At the harmonic transition-state theory on rev-vdW-DF2 level, MoCl4* + SiCl3* → MoCl3* + SiCl4* on tetragonal MoSi2(112) (Si termination) (remark: this method missed its lab check on barriers; the surface itself rearranges; only an estimate, as no saddle converged) shows a log₁₀(k1/s⁻¹), forward step, per site with θ = 1 for each adsorbed reactant, T = 200 °C of -0.7, a log₁₀(k1/s⁻¹), forward step, per site with θ = 1 for each adsorbed reactant, T = 300 °C of 1.6, a log₁₀(k1/s⁻¹), forward step, per site with θ = 1 for each adsorbed reactant, T = 400 °C of 3.2 and a log10(k_rev/s⁻¹) at 300 °C, per site at unit coverages of -4.1.

At the harmonic transition-state theory on optB88-vdW//rev-vdW-DF2 level, COOH(ads) → CO(ads) + OH(ads) on mixed-terminated (Al/Ni) NiAl(110) (remark: the same calculation in rev-vdW-DF2 missed its lab check on barriers) shows a decadic logarithm of the forward rate coefficient in s⁻¹ at 200 °C of 8.0, a decadic logarithm of the forward rate coefficient in s⁻¹ at 300 °C of 8.9, a decadic logarithm of the forward rate coefficient in s⁻¹ at 400 °C of 9.5 and a log10(k_rev/s⁻¹) at 300 °C, per site at unit coverages of 1.0.

At the harmonic transition-state theory on optB88-vdW//rev-vdW-DF2 level, Ru(cyclo[CCHCHCHCHCH])(chd)* → Ru(chd)* + cyclo[CCHCHCHCHCH]* on Ru(10-11) (chd: 1,3-cyclohexadiene) (remark: the same calculation in rev-vdW-DF2 missed its lab check on barriers) shows a decadic logarithm of the forward rate coefficient in s⁻¹ at 200 °C of 6.5, a decadic logarithm of the forward rate coefficient in s⁻¹ at 300 °C of 7.7, a decadic logarithm of the forward rate coefficient in s⁻¹ at 400 °C of 8.6 and a log10(k_rev/s⁻¹) at 300 °C, per site at unit coverages of 6.0.

According to harmonic transition-state theory on RPBE//rev-vdW-DF2, CCHCHCCHCC* → CCHCHC* + CHCC* on Mo(110) has a decadic logarithm of the forward rate coefficient in s⁻¹ at 200 °C of 2.1, a decadic logarithm of the forward rate coefficient in s⁻¹ at 300 °C of 4.1, a decadic logarithm of the forward rate coefficient in s⁻¹ at 400 °C of 5.5 and a log10(k_rev/s⁻¹) at 300 °C, per site at unit coverages of 1.7.

At the harmonic transition-state theory on rev-vdW-DF2 level, the reaction CHCC(C)CHCHC* → CHCCCHCHC* + C* on Ir(211) (remark: this method missed its lab check on barriers; a much lower path may exist) shows a decadic logarithm of the forward rate coefficient in s⁻¹ at 200 °C of -3.3, a decadic logarithm of the forward rate coefficient in s⁻¹ at 300 °C of -0.4, a decadic logarithm of the forward rate coefficient in s⁻¹ at 400 °C of 1.6 and a log10(k_rev/s⁻¹) at 300 °C, per site at unit coverages of -2.2.

According to harmonic transition-state theory on rev-vdW-DF2, the bond scission of adsorbed SiClCH2CHCH2 that gives CH2CHCH2* and SiCl* on the Si-terminated (111) surface of NiSi2 (remark: this method missed its lab check on barriers) has a decadic logarithm of the forward rate coefficient in s⁻¹ at 200 °C of 6.8, a decadic logarithm of the forward rate coefficient in s⁻¹ at 300 °C of 8.1, a decadic logarithm of the forward rate coefficient in s⁻¹ at 400 °C of 9.1 and a log10(k_rev/s⁻¹) at 300 °C, per site at unit coverages of 11.6.

According to harmonic transition-state theory on RPBE//rev-vdW-DF2, the reaction Al(N(CH3)2)2(MeCp)* → Al(N(CH3)2)(MeCp)* + N(CH3)2* on Al/Sc-terminated Al3Sc(111) has a decadic logarithm of the forward rate coefficient in s⁻¹ at 200 °C of 7.6, a decadic logarithm of the forward rate coefficient in s⁻¹ at 300 °C of 8.6, a decadic logarithm of the forward rate coefficient in s⁻¹ at 400 °C of 9.3, a log10(k_rev/s⁻¹) at 300 °C, per site at unit coverages of 4.1 and a reactive sticking coefficient at 300 °C (log10) of -12.0.

According to harmonic transition-state theory on RPBE//rev-vdW-DF2, the reaction RhCl(CO)2* + O* → RhCl(CO)* + CO2* on the Rh(211) surface (remark: the saddle is only one stage's, and another may be higher; DFT didn't follow the whole path) has a log₁₀(k1/s⁻¹), forward step, per site with θ = 1 for each adsorbed reactant, T = 200 °C of -0.5, a log₁₀(k1/s⁻¹), forward step, per site with θ = 1 for each adsorbed reactant, T = 300 °C of 1.8, a log₁₀(k1/s⁻¹), forward step, per site with θ = 1 for each adsorbed reactant, T = 400 °C of 3.5 and a log10(k_rev/s⁻¹) at 300 °C, per site at unit coverages of 7.5.

According to harmonic transition-state theory on RPBE//rev-vdW-DF2, the reaction CH2C(C)CH2* → CH2CC* + CH2* on N-terminated ε-TaN(10-11) has a decadic logarithm of the forward rate coefficient in s⁻¹ at 200 °C of -1.0, a decadic logarithm of the forward rate coefficient in s⁻¹ at 300 °C of 1.5, a decadic logarithm of the forward rate coefficient in s⁻¹ at 400 °C of 3.4 and a log10(k_rev/s⁻¹) at 300 °C, per site at unit coverages of -6.5.

According to harmonic transition-state theory on rev-vdW-DF2, the surface reaction SiICH2CHCH2* → SiCH2CHCH2* + I* on the Si-terminated MnP-type RhSi(011) surface (axes b < a < c) (remark: this method missed its lab check on barriers) has a decadic logarithm of the forward rate coefficient in s⁻¹ at 200 °C of 9.7, a decadic logarithm of the forward rate coefficient in s⁻¹ at 300 °C of 10.2, a decadic logarithm of the forward rate coefficient in s⁻¹ at 400 °C of 10.6 and a log10(k_rev/s⁻¹) at 300 °C, per site at unit coverages of 8.6.

At the harmonic transition-state theory on optB88-vdW//rev-vdW-DF2 level, dissociation of adsorbed Si2Cl6 into 2 adsorbed SiCl3 on the Ni/Si-terminated NiSi(111) surface (remark: the same calculation in rev-vdW-DF2 missed its lab check on barriers; only an estimate, as no saddle converged) shows a decadic logarithm of the forward rate coefficient in s⁻¹ at 200 °C of 4.3, a decadic logarithm of the forward rate coefficient in s⁻¹ at 300 °C of 5.8, a decadic logarithm of the forward rate coefficient in s⁻¹ at 400 °C of 6.7, a log10(k_rev/s⁻¹) at 300 °C, per site at unit coverages of -9.5 and a reactive sticking coefficient at 300 °C (log10) of -5.4.

At the harmonic transition-state theory on r²SCAN+rVV10//rev-vdW-DF2 level, Rh(C2H4)2(ads) → Rh(C2H4)(ads) + C2H4(ads) on mixed-terminated (Al/Rh) RhAl(110) (remark: the same calculation in rev-vdW-DF2 missed its lab check on barriers) shows a decadic logarithm of the forward rate coefficient in s⁻¹ at 200 °C of 0.6, a decadic logarithm of the forward rate coefficient in s⁻¹ at 300 °C of 2.7, a decadic logarithm of the forward rate coefficient in s⁻¹ at 400 °C of 4.1 and a log10(k_rev/s⁻¹) at 300 °C, per site at unit coverages of 2.1.

According to harmonic transition-state theory on optB88-vdW//rev-vdW-DF2, cyclo[CCHCH2CHCHCHCHCH]* + O* → cyclo[CCCH2CHCHCHCHCH]* + OH* on Cu(111) (remark: the same calculation in rev-vdW-DF2 missed its lab check on barriers) has a log₁₀(k1/s⁻¹), forward step, per site with θ = 1 for each adsorbed reactant, T = 200 °C of 6.4, a log₁₀(k1/s⁻¹), forward step, per site with θ = 1 for each adsorbed reactant, T = 300 °C of 7.6, a log₁₀(k1/s⁻¹), forward step, per site with θ = 1 for each adsorbed reactant, T = 400 °C of 8.5 and a log10(k_rev/s⁻¹) at 300 °C, per site at unit coverages of 4.5.

At the harmonic transition-state theory on RPBE//rev-vdW-DF2 level, Al(CH3)3Br(ads) + TiBr3(ads) → Al(CH3)2Br(ads) + Ti(CH3)Br3(ads) on Al-terminated γ-TiAl(110) (remark: may include the slab's own magnetism; the barrier may be too low, as DFT didn't follow the whole path; only an estimate, as no saddle converged) shows a log₁₀(k1/s⁻¹), forward step, per site with θ = 1 for each adsorbed reactant, T = 200 °C of 6.6, a log₁₀(k1/s⁻¹), forward step, per site with θ = 1 for each adsorbed reactant, T = 300 °C of 7.4 and a log₁₀(k1/s⁻¹), forward step, per site with θ = 1 for each adsorbed reactant, T = 400 °C of 8.0.

According to harmonic transition-state theory on RPBE//rev-vdW-DF2, the reaction Ti(NH3)CpCl2* → Ti(HCl)(NH2)CpCl* on N/Ti-terminated TiN(100) (remark: only an estimate, as no saddle converged) has a decadic logarithm of the forward rate coefficient in s⁻¹ at 200 °C of -11.4, a decadic logarithm of the forward rate coefficient in s⁻¹ at 300 °C of -6.9 and a decadic logarithm of the forward rate coefficient in s⁻¹ at 400 °C of -3.8.

At the harmonic transition-state theory on r²SCAN+rVV10//rev-vdW-DF2 level, cyclo[CH(O)CH2CH2CHCHCH]* + O* → cyclo[CCHCH(O)CH2CH2CH]* + OH* on W(110) (remark: the same calculation in rev-vdW-DF2 missed its lab check on barriers) shows a log₁₀(k1/s⁻¹), forward step, per site with θ = 1 for each adsorbed reactant, T = 200 °C of -2.9, a log₁₀(k1/s⁻¹), forward step, per site with θ = 1 for each adsorbed reactant, T = 300 °C of -0.1, a log₁₀(k1/s⁻¹), forward step, per site with θ = 1 for each adsorbed reactant, T = 400 °C of 1.9 and a log10(k_rev/s⁻¹) at 300 °C, per site at unit coverages of 5.8.

According to harmonic transition-state theory on rev-vdW-DF2, CHCHCHCHCHO* → CCHCHCHCHO* + H* on Ni(111) (remark: this method missed its lab check on barriers) has a decadic logarithm of the forward rate coefficient in s⁻¹ at 200 °C of 8.0, a decadic logarithm of the forward rate coefficient in s⁻¹ at 300 °C of 9.0, a decadic logarithm of the forward rate coefficient in s⁻¹ at 400 °C of 9.8 and a log10(k_rev/s⁻¹) at 300 °C, per site at unit coverages of 8.2.

According to harmonic transition-state theory on optB88-vdW//rev-vdW-DF2, the reaction Al(CH3)(Cp)* → Al(Cp)* + CH3* on Al-terminated RuAl(100) (remark: the same calculation in rev-vdW-DF2 missed its lab check on barriers; the saddle has no imaginary mode on a rigid slab) has a decadic logarithm of the forward rate coefficient in s⁻¹ at 200 °C of 7.3, a decadic logarithm of the forward rate coefficient in s⁻¹ at 300 °C of 8.4, a decadic logarithm of the forward rate coefficient in s⁻¹ at 400 °C of 9.1 and a log10(k_rev/s⁻¹) at 300 °C, per site at unit coverages of 10.0.

At the harmonic transition-state theory on rev-vdW-DF2 level, the reaction CHCHCHCHCC* → CCHCHCHCC* + H* on Mo/N-terminated β-Mo2N(001) (remark: this method missed its lab check on barriers) shows a decadic logarithm of the forward rate coefficient in s⁻¹ at 200 °C of 8.8, a decadic logarithm of the forward rate coefficient in s⁻¹ at 300 °C of 9.7, a decadic logarithm of the forward rate coefficient in s⁻¹ at 400 °C of 10.3 and a log10(k_rev/s⁻¹) at 300 °C, per site at unit coverages of 5.5.

At the harmonic transition-state theory on rev-vdW-DF2 level, H atom transfer from adsorbed Ti(CH3) to the Si-terminated C54-TiSi2(111) surface, leaving Ti(CH2)* (remark: this method missed its lab check on barriers; the barrier may be too low, as DFT didn't follow the whole path) shows a decadic logarithm of the forward rate coefficient in s⁻¹ at 200 °C of -0.4, a decadic logarithm of the forward rate coefficient in s⁻¹ at 300 °C of 1.6, a decadic logarithm of the forward rate coefficient in s⁻¹ at 400 °C of 3.0 and a log10(k_rev/s⁻¹) at 300 °C, per site at unit coverages of 4.6.

At the harmonic transition-state theory on optB88-vdW//rev-vdW-DF2 level, the reaction iPr-amd* → CH3CH(CH3)NC(CH3)NC(CH3)CH3* + H* on Ni-terminated δ-Ni2Si(100) (axes b < a < c) (iPr-amd: N,N'-diisopropylacetamidinate) (remark: the same calculation in rev-vdW-DF2 missed its lab check on barriers) shows a decadic logarithm of the forward rate coefficient in s⁻¹ at 200 °C of 3.0, a decadic logarithm of the forward rate coefficient in s⁻¹ at 300 °C of 4.8, a decadic logarithm of the forward rate coefficient in s⁻¹ at 400 °C of 6.1 and a log10(k_rev/s⁻¹) at 300 °C, per site at unit coverages of 6.0.